RuIr3Rh4Mn4Si4 in P-43m; PBEsol; cell volume per atom: 13.0 Å^3/atom
Ti2Nb2MoNi in P4mm, -3% biaxial strain in the (110) plane; r²SCAN; cell volume per atom: 15.5 Å^3/atom
NbWS3Se in P3m1; HSE06+D3(BJ); cell volume per atom: 18.0 Å^3/atom
dizirconium silicide in I4/mcm, +0.75% uniaxial strain along [001]; PBEsol; N(E) within ~0.2 eV of EF: 0.566 states/eV per atom; strain energy: 0.734 meV atom⁻¹; stress along the uniaxial loading direction (positive for tension): 1.494 GPa
ordered Zn0.6Cd0.2Hg0.2Se0.2Te0.8 in Pm; r²SCAN; minimum distance from Hg to its nearest neighbors: 2.783 Å; maximum first-shell bond length around mercury: 2.810 Å
C8H6N2O2Se4 in P-1; r2SCAN+D3(BJ) (remark: doubtful); cell parameter along the b axis: 6.009 Å
TaTiIr10 in Pmmm, -1% biaxial strain in the (001) plane; PBEsol; N(E) within ~0.4 eV of EF: 0.737 states/eV per atom; strain energy: 5.823 meV atom⁻¹; avg. in-plane stress (+ = tension): -6.370 GPa
Hf4C2AsSe in P-6m2; LDA (remark: doubtful: it includes the strain energy of another functional's geometry); formation energy from the elements: -1.18 eV/atom